DFT results

Calculations on gaseous RuI2⁺ (sextet, cation of: ruthenium diiodide) with PBE0-D3(BJ)//ωB97X-D3(BJ) (remark: a ground state's spin is unsure) yield a change in electronic energy from sextet to quartet of 0.00 eV.
Calculations on gaseous Mo(dmae) (name: (2-dimethylaminoethoxo)molybdenum) with B2GP-PLYP-D3(BJ)//ωB97X-D3(BJ) (remark: the quartet is spin-contaminated, so the true gap may differ much) yield a change in electronic energy from sextet to quartet of 0.49 eV.
With r2SCAN-D4//ωB97X-D3(BJ), we obtain for gaseous NbCl⁻ (sextet, anion of: niobium monochloride) (remark: a ground state's spin is unsure) a change in electronic energy from sextet to quartet of 0.39 eV.
Calculations on gaseous Mo(C2H4)⁺ (sextet, cation of: (ethylene)molybdenum) with B2GP-PLYP-D3(BJ)//ωB97X-D3(BJ) yield a change in electronic energy from sextet to quartet of 0.53 eV.
Calculations on gaseous Mo(CO)(PF3)⁺ (sextet, cation of: carbonyl(trifluorophosphine)molybdenum) with PBE0-D3(BJ)//ωB97X-D3(BJ) (remark: a ground state's spin is unsure) yield a change in electronic energy from sextet to quartet of 0.06 eV.
Calculations on gaseous Fe(OH)(Me-amd)⁺ (sextet, cation of: (N,N'-dimethylacetamidinato)(hydroxo)iron) with B2GP-PLYP-D3(BJ)//ωB97X-D3(BJ) (remark: the quartet is spin-contaminated, so the true gap may differ much) yield a change in electronic energy from sextet to quartet of 0.50 eV.
Calculations on gaseous MoCl(NCMe) (name: (acetonitrile)chloromolybdenum) with r2SCAN-D4//ωB97X-D3(BJ) (remark: a ground state's spin is unsure) yield a change in electronic energy from sextet to quartet of 0.04 eV.
With r2SCAN-D4//ωB97X-D3(BJ), we obtain for gaseous WI2⁻ (sextet, anion of: tungsten diiodide) a change in electronic energy from sextet to quartet of 0.73 eV.
With PBE0-D3(BJ)//ωB97X-D3(BJ), we obtain for gaseous Mo(CO)(N2)⁺ (sextet, cation of: carbonyl(dinitrogen)molybdenum) a change in electronic energy from sextet to quartet of 0.53 eV.
With PBE0-D3(BJ)//ωB97X-D3(BJ), we obtain for gaseous RuS⁺ (sextet, cation of: ruthenium monosulfide) (remark: a ground state's spin is unsure) a change in electronic energy from sextet to quartet of 0.24 eV.
Calculations on gaseous FeI2⁺ (sextet, cation of: iron diiodide) with PBE0-D3(BJ)//ωB97X-D3(BJ) (remark: the quartet is spin-contaminated, so the true gap may differ much; a ground state's spin is unsure) yield a change in electronic energy from sextet to quartet of 0.34 eV.
Calculations on gaseous FeF2(CO)2⁺ (sextet, cation of: dicarbonyldifluoroiron) with PBE0-D3(BJ)//ωB97X-D3(BJ) (remark: a ground state's spin is unsure) yield a change in electronic energy from sextet to quartet of 0.04 eV.